Calculated properties

monoclinic MoS3Se5Ta2W (Cm, no. 8) by PET-MAD-S 1.6 (machine-learned potential) (remark: doubtful: it includes the strain energy of another functional's geometry) => heat of formation -0.91 eV per atom
orthorhombic Mg3TiCo3Rh intermetallic (I212121, no. 24) by MACE-MPA-0 (machine-learned potential) => heat of formation -0.17 eV per atom